Calculations on WMoRuCo3 (#160) with DFT-PBEsol yield a near-Fermi-level density of states (DOS, window half-width ≈ 0.2 eV) of 1.528 states/eV per atom, an electron spin polarization in an energy window around E_F of -14.76 % and a maximum site-projected spin moment of 0.632 μB. Calculations on Pd7PbP2 (I4/mmm) (+1.2% biaxial strain in the (001) plane) with PET-OMat-S (machine-learned potential) yield a mean atomic volume of 16.5 Å^3/atom. Calculations on CrVF6 (#148) with DFT-PBEsol yield a net spin moment of 0.62 Bohr magnetons per atom. With BLYP, we obtain for Ta2AuNiCu2In2 (#115) a calculated band-gap energy of 0.00 eV. With r2SCAN+D3(BJ), we obtain for In3Al3S2Te4 (#8) a mean atomic volume of 31.1 Å^3/atom. Calculations on RuCoPtPd (#47) with PET-OMat-S (machine-learned potential) yield a bulk elastic modulus of 204 GPa. Calculations on C8H12Cl4N4O2V2 (P-1) (at 2 GPa) with LDA+U yield a net spin moment of 0.06 Bohr magnetons per atom. With DFT-HSE06, we obtain for Re3Pt12Co (#123) (remark: doubtful) a formation energy of -0.06 eV/atom. Calculations on Ba4ZrSn2RuO12 (#166) with DFT-HSE06 yield a maximum site-projected spin moment of 1.559 μB. With DFT-PBEsol, we obtain for AuAg5Sn6 (#164) a near-Fermi-level density of states (DOS, window half-width ≈ 0.4 eV) of 0.351 states/eV per atom. Calculations on Hg2Mg4S2Te3Se (Cm) with DFT-r2SCAN yield a CBM effective mass of 0.11 mₑ. With HISS+SOC, we obtain for HfZr5N6 (#189) (at the lattice parameters of HfZr5O6) a near-Fermi-level density of states (DOS, window half-width ≈ 0.4 eV) of 0.242 states/eV per atom. Calculations on Rh5PtNi4 (#156) with DFT-HSE06 (remark: doubtful: the cells may be in different spin or electronic states, so their differences needn't come from the stated change) yield a near-Fermi-level density of states (DOS, window half-width ≈ 0.2 eV) of 0.445 states/eV per atom, an electron spin polarization in an energy window around E_F of 4.43 % and a maximum site-projected spin moment of 1.269 μB. With SCAN+rVV10, we obtain for MgTiFe4 (F-43m) (+0.5% uniaxial strain along [111]) (remark: doubtful) a calculated band-gap energy of 0.00 eV. Calculations on CsInCl3 (#221) with optB86b-vdW yield a mean atomic volume of 31.4 Å^3/atom. Calculations on C2H12B2N2 (#14) (under 4 GPa) with ωB97X yield a calculated lowest direct band-gap energy E_dir of 13.08 eV. Calculations on CdHg3Se2Te2 (Cmm2) with PET-MAD-S 1.6+D3(BJ) (machine-learned potential) yield a mean atomic volume of 31.8 Å^3/atom. With BEEF-vdW, we obtain for NiLi2CuO4 (P2/m) a net spin moment of 0.29 Bohr magnetons per atom. With DFT-PBEsol, we obtain for La2FeIr4Sn3 (#115) a transverse wave speed c_T in a polycrystalline solid of 1.778 km/s and a Θ_D (elastic) of 218.3 K. With PET-OMat-S+D3(BJ) (machine-learned potential), we obtain for TiPtPb (#216) a mean atomic volume of 20.5 Å^3/atom. Calculations on ScZrTaO6 (#102) (+0.75% shear deformation between [001] and [110]) with DFT-HSE06 yield a calculated band-gap energy of 4.89 eV. With optB88-vdW, we obtain for La2YIn3Se6 (#12) a CBM effective mass of 0.75 mₑ. With OFR2, we obtain for InPS2 (#166) a mean atomic volume of 22.4 Å^3/atom. With PET-OMat-S (machine-learned potential), we obtain for LiSmSe2 (R-3m) a bulk elastic modulus of 40 GPa. With DFT-HSE06, we obtain for NpPt2Ge2 (#139) (remark: not the ground state) a near-Fermi-level density of states (DOS, window half-width ≈ 0.2 eV) of 0.431 states/eV per atom, an electron spin polarization in an energy window around E_F of -5.06 % and a maximum site-projected spin moment of 3.828 μB. Calculations on BaYO6I (#149) with DFT-r2SCAN yield a CBM effective mass of 0.60 mₑ. With DFT-HSE06, we obtain for Pd6Si (P4/mmm) a mean atomic volume of 15.0 Å^3/atom. Calculations on TiAlN2 (#51) with DFT-r2SCAN yield a crystallographic density D_x of 4.048 g/cm3 and a mean distance to the closest neighbouring atom of 1.930 Å. Calculations on Pt3Pd4Ge4 (#156) with PET-OMat-S (machine-learned potential) yield a mean atomic volume of 17.0 Å^3/atom. Calculations on Mg3Zn3S4Se2 (#156) (+1% [1-100] uniaxial strain) with DFT-HSE06 yield a mean atomic volume of 22.5 Å^3/atom. With DFT (LDA), we obtain for V5In4 (#139) a near-Fermi-level density of states (DOS, window half-width ≈ 0.2 eV) of 0.668 states/eV per atom. With DFT-r2SCAN, we obtain for LaNa2BiS4 (#10) (at the lattice parameters of LaAg2BiS4) a mean distance to the closest neighbouring atom of 2.822 Å and a mean distance d_avg of the 6 nearest atoms from the Na site of 2.847 Å.